DFT results

an O vacancy with added 2 H near the interface of Al2O3 on As-terminated In0.5Ga0.5As(001), 1.0 Å into the amorphous Al2O3 from interface 1, the upper As-terminated (001) face of In0.5Ga0.5As against Al2O3; HSE06 (remark: one site in one model; a metastable level; includes a wider rearrangement of the stack; this method missed its lab check); -1/-2 trap level above the In₀.₅Ga₀.₅As valence band edge 0.24 eV